Simulation summary

| Compound | Space group | Theory | Average volume per atom [Å^3/atom] |
|---|---|---|---|
| orthorhombic Ba<sub>2</sub>FeO<sub>3</sub> | Immm | HSE | 17.4 |